With RPBE at r2SCAN's lattice, we obtain for an oxygen–hydrogen defect pair (O_N–H_i) in sinoite (disilicon dinitride oxide) (charge 0, C1 symmetry, local vibrational mode: the 2nd highest of 2, a bend or wag of H across its bond to Si, in a phonon gap) (remark: its lab check passed, but had no case like this) a vibrational frequency in the harmonic approximation of 805 1/cm.
With PBEsol, we obtain for tetragonal HfO2:Gd,Ta (P42/nmc, 6.25% Gd and 6.25% Ta relative to all cations) (stress-free, one quasi-random Hf28Gd2Ta2O64 cell) (remark: the same calculation in r2SCAN+rVV10 missed its lab check; the tetragonal cell is distorted, and is tetragonal only on average; functionals disagree widely) a direction-averaged clamped-strain static permittivity of 46.2, a smallest principal static relative permittivity, strain-clamped of 21.6, an intermediate principal value of the clamped static dielectric tensor of 52.3 and an ε_max^S (static, largest principal value) of 64.9.
Calculations on the gas-phase reaction Cu(guan) → Cu + guan (guan: N,N'-diisopropyl-2-dimethylamidoguanidinato) with a collision-limit estimate on PBE0-D3(BJ) (remark: not checked against measurements) yield an upper limit of log10 k∞ (k∞ in s⁻¹) at 200 °C of -9.6, an upper limit of log10 k∞ (k∞ in s⁻¹) at 300 °C of -4.9 and an upper limit of log10 k∞ (k∞ in s⁻¹) at 400 °C of -1.7.
With r2SCAN+rVV10, we obtain for the reaction Ru(EtCp)(NC4H4) → Ru(EtCp)* + NC4H4* (Ru(EtCp)(NC4H4) = (ethylcyclopentadienyl)(pyrrolyl)ruthenium) at a full inhibitor layer of butanethiol (bound by BuSH → C4H9S* + ½ H2; 5.7 per nm²), less one molecule per cell, on bare Ru(0001) surface (1.57 nm² cell) (remark: not checked against measurements; the inhibitors move aside, over an unknown barrier) a reaction energy before product desorption, relative to the separated reactants of 0.47 eV.
Calculations on gaseous Ru(dmpd)⁻ (triplet, anion of: (2,4-dimethylpentadienyl)ruthenium) with ωB97M-V//ωB97X-D3(BJ) (remark: the singlet is spin-contaminated, so the true gap is probably about twice this) yield a relative electronic energy of the singlet (triplet = 0) of 0.25 eV.
Calculations on SiH2N(C(CH3)(NCH3))(CH3)* → SiHN(C(CH3)(NCH3))(CH3)* + H* on the Co/Si-terminated CoSi(100) surface with harmonic transition-state theory on RPBE//rev-vdW-DF2 yield a lg(k_fwd/s⁻¹) at 200 °C of 8.8, a lg(k_fwd/s⁻¹) at 300 °C of 9.5, a lg(k_fwd/s⁻¹) at 400 °C of 10.0 and a base-10 logarithm of the per-site reverse rate constant in s⁻¹ at 300 °C and unit coverages of 12.1.
With CCSD(T)//ωB97X-D3(BJ), we obtain for the gas-phase electron-impact dissociative ionization e + HfHF → HfH⁺ + F + 2e (remark: not checked against measurements) a thermochemical threshold Eth(0 K) of 13.63 eV.
Calculations on a free-standing (110) film of 3 cation layers cut from monoclinic (P21/c) ZrO2 (bare) with r2SCAN+rVV10 (remark: not checked against measurements) yield a bond length averaged over cation layer 1 counting inward from the surface with the higher vacuum level E_vac of 2.078 Å, a bond length averaged over cation layer 2 counting inward from the surface with the higher vacuum level E_vac of 2.145 Å and a bond length averaged over cation layer 3 counting inward from the surface with the higher vacuum level E_vac of 2.044 Å.
With HSE06 on r2SCAN+rVV10 geometries, we obtain for Mg-doped rocksalt ZnO with 8.33% of the cation sites substituted (stress-free, one quasi-random Zn44Mg4O48 cell) (remark: not checked against measurements) a ΔEv relative to wurtzite (anion alignment) of 0.07 eV and a shift of the conduction band minimum from its wurtzite-phase value, referenced to the anions of 0.32 eV.
With r2SCAN ΔSCF on r2SCAN+rVV10 geometries, we obtain for a Si atom (in a molecule with no bond to the surface; bonded to 3 O and C) of intact adsorbed SiPh(OMe)3 on (101) surface of α-cristobalite SiO2 with a single-silanol density of 4.9 nm⁻² (coverage 0.61 per nm²) (remark: not checked against measurements) a core-level Si 2p3/2 binding-energy shift (relative to Si bonded to 3 O and C in gaseous SiPh(OMe)3) of 0.92 eV, an initial-state part of the Si 2p3/2 shift (relative to Si bonded to 3 O and C in gaseous SiPh(OMe)3) of 1.56 eV and a final-state (screening) part of the Si 2p3/2 shift (relative to Si bonded to 3 O and C in gaseous SiPh(OMe)3) of -0.64 eV.
With rev-vdW-DF2, we obtain for NHNH/β-Mo2N(001) (mixed Mo/N termination) a ΔZPVE on adsorption of 0.08 eV, a q_Bader(ads) of -0.90 e, a work function shift on adsorption at 1 adsorbate per 1.08 nm² of -0.41 eV and a top harmonic vibrational frequency of the adsorbed species of 3338 1/cm.
Calculations on an unsupported (010) film with a thickness of 0.72 nm, made of platinum silicide (Pnma) (4 atomic layers, 300 K, current along [100]) with PBEsol on rescaled r2SCAN geometries (remark: not checked against measurements) yield a width-normalized ballistic conductance of 4.85 G₀/nm, a Sharvin conductance per unit area of 0.522 ×10¹⁵ S/m², a ratio of ballistic conductance per cross-sectional area to that of the bulk of 1.16 and a conductivity ratio σ/σ_bulk assuming equal, constant relaxation times of 0.664.